First-principles data

ScAsS (Pnma), (101) surface, ending in Sc over S; r2SCAN; surface energy: 0.89 J/m²
Ti2CoS4(001) (C2/m), outermost layer S, subsurface Ti; r2SCAN; surface energy: 0.44 J/m²
Hg3MgSe4(100) (P-43m), outermost layer a half-occupied layer of Hg, subsurface 2 Se; r2SCAN+rVV10; surface energy: 0.27 J/m²
CsUVO6 (P21/c), (100) surface, ending in Cs over O; r2SCAN; surface energy: 0.24 J/m²
β-MoSi2 (P6222), (10-11) surface, ending in half a plane of Si over Si; r2SCAN; surface energy: 2.14 J/m²
ErAuAl (Pnma), (101) surface, ending in ErAu over Er; r2SCAN; surface energy: 1.25 J/m²
Li4TeO5(-111) (P-1), outermost layer Li, subsurface Li and O; r2SCAN; surface energy: 0.78 J/m²
Ca2NbN3 (C2/c), (20-1) surface, ending in N over Ca2NbN; r2SCAN; surface energy: 0.69 J/m²
Ta5Ge3 (I4/mcm), (101) surface, ending in half a plane of Ta over Ge, Ta, Ge, Ta, Ge and 3 Ta; r2SCAN; surface energy: 2.34 J/m²
MoKCs2F6(100) (Fm-3m), outermost layer a half-occupied layer of Cs, subsurface F; r2SCAN+U; surface energy: 0.39 J/m²
PdMgLa(10-10) (P-62m), outermost layer La, subsurface Pd; r2SCAN; surface energy: 1.04 J/m²
Pt2LaBa3O9(110) (C2/c), outermost layer BaO (out of BaPtO), subsurface Ba (out of BaPt), O, 2 O, Pt (out of BaPt), Pt (out of BaPtO) and 2 O; r2SCAN; surface energy: 1.15 J/m²
ReCaSr2O6(10-1) (P21/c), outermost layer O, subsurface O and O; r2SCAN; surface energy: 1.18 J/m²
MoSnO4(110) (I41md), outermost layer a half-occupied layer of O, subsurface a half-occupied layer of O and SnMo; r2SCAN; surface energy: 0.84 J/m²
molybdenum trioxide(110) (Pna21), outermost layer a half-occupied layer of O, subsurface a half-occupied layer of O and Mo2O3; r2SCAN; surface energy: 0.31 J/m²
Ti2La5O12(001) (C2/m), outermost layer a half-occupied layer of La, subsurface 2 O; r2SCAN; surface energy: 0.85 J/m²
Ir3CaSi7(10-11) (R-3c), outermost layer a half-occupied layer of IrSi, subsurface Si; r2SCAN; surface energy: 1.73 J/m²
C10H8ClMnN3O2(100) (P-1), outermost layer 2 H, subsurface H; r2SCAN+rVV10; surface energy: 0.12 J/m²
W2CuLi2O8(101) (P-1), outermost layer Li, subsurface O and O; r2SCAN; surface energy: 0.64 J/m²
Sr6Sc2Al4O15 (C2), (201) surface, ending in half a plane of SrO over SrAlO; r2SCAN; surface energy: 1.52 J/m²
Nb5Te4(110) (I4/m), outermost layer Te, subsurface Nb; r2SCAN; surface energy: 0.36 J/m²
Zr4HfN5(100) (I4/m), outermost layer ZrN, subsurface ZrN and HfN; r2SCAN; surface energy: 2.10 J/m²
Fe2ErGe2(103) (I4/mmm), outermost layer Fe, subsurface Ge; r2SCAN; surface energy: 1.26 J/m²
beta-tin selenide(111), outermost layer SnSe, subsurface SnSe; r2SCAN+rVV10; surface energy: 0.32 J/m²